Simulation summary

bare m-ZrO2(-111) surface, surface O atom (bonded to 2 Zr, and to Ta of the adsorbate; 0.1 Å above the adsorbate-free surface's top heavy atom) beside intact adsorbed Ta(NMe2)5, adsorption density 0.75 nm⁻² | r²SCAN+rVV10 (remark: partly dissociated, with a bond stretched by over 18%) | length of the shortest oxygen–zirconium bond: 2.15 angstrom | largest bond length d(O–Zr): 2.22 angstrom | O–Ta bond length to the adsorbate: 1.98 angstrom